First-principles data

Q: What does PBE give for a sheet of Hf4PtS8TeSe (remark: doubtful: the cell and its end members may not have kept one structure)?
A: The mixing enthalpy ΔH_mix with respect to Hf4PtS8Se2 and Hf4PtS8Te2 in the same 2D structure is 1.910 meV/atom.